Calculated properties

Calculations on Tc on Si's site in 4H-SiC (space group P63mc) (4H polytype, charge +1, spin 1, on the quasi-cubic site of Si, about C3v symmetry, nucleus: Tc with 4 C at 1.97 to 1.99 Å, part of the defect and with the most spin) with r²SCAN on HSE06 geometries (remark: transition-metal guests' couplings missed their lab check; the orbital term is left out, and may be large) yield an isotropic ⁹⁹Tc hyperfine coupling a of -216 MHz and a ⁹⁹Tc dipolar hyperfine constant b (A∥ = a + 2b) of 8.48 MHz.